Computed values

| Compound | Case | Method | Remark | Result |
|---|---|---|---|---|
| isomerization of the cyclic adsorbate cyclo[CCHCHCHCH]* to ring-opened CHCHCHCHC* on Ni(111) | - | rev-vdW-DF2 | not checked against measurements | reaction energy (each species adsorbed separately) -0.25 eV |
| porous organosilicate glass (SiCOH) with two methyl groups to three Si (modelled as Si27C18O45H54) | reaction Si-O + H2O → Si-OH + H-O of one molecule with one Si-O bond, at one 1.61 Å bond picked for a low transition state, with the attacked Si bonded to 4 O, and the leaving O to 2 Si at an angle of 133° to the bond | rev-vdW-DF2 on r2SCAN+rVV10 geometries | the same calculation in r2SCAN+rVV10 missed its lab check on reaction energies; the glass is a bond-switching model | reaction energy (from the free gas and the empty glass, negative if favourable) -0.18 eV |
| pristine Ru(0001) | reaction HfCp(NMe2)3 → C11H22HfN3* + H* (by C-H scission; HfCp(NMe2)3 = (cyclopentadienyl)tris(dimethylamido)hafnium) at a full inhibitor layer of benzotriazole (bound by benzotriazole → C6H5N3*; 1.9 per nm²), less one molecule per cell,, 1.57 nm² cell | rev-vdW-DF2//r2SCAN+rVV10 | not checked against measurements | reaction energy (from the separated reactants to the adsorbed products) -1.52 eV |
| SiF2I* -> SiF2* + I* on RhSi(011) with the MnP structure, Si-terminated, in the b < a < c setting | - | optB88-vdW//rev-vdW-DF2 | not checked against measurements | reaction energy (each species adsorbed separately) -0.41 eV |
| *SiHN(C(CH3)(NCH3))(CH3) → *SiN(C(CH3)(NCH3))(CH3) + *H on NiSi(111) (Ni/Si-term.) | - | RPBE//rev-vdW-DF2 | not checked against measurements; the surface itself rearranges | reaction energy (each species adsorbed separately) -1.15 eV |
| elementary step TiI4* + SiCl3* → TiI3* + SiCl3I* on Si-terminated C54-TiSi2(111) | - | optB88-vdW//rev-vdW-DF2 | this method puts whole depositions too far uphill | reaction energy (each species adsorbed separately) 0.46 eV |
| isomerization of the cyclic adsorbate cyclo[C(C)CCHCHCH]* to ring-opened CCHCHCHCC* on Rh(211) | - | rev-vdW-DF2 | not checked against measurements | reaction energy (each species adsorbed separately) -0.44 eV |
| amorphous TiO2 with 4.1 OH per nm² | reaction MoCl5 → MoCl4* + Cl* at a full inhibitor layer of ethanol (bound by EtOH + OH* → C2H5O* + H2O; 4.1 per nm²), less one molecule per cell,, 1.46 nm² cell | optB88-vdW//r2SCAN+rVV10 | not checked against measurements; one patch of a glass that a learned potential made | reaction energy (from the separated reactants to the adsorbed products) -2.07 eV |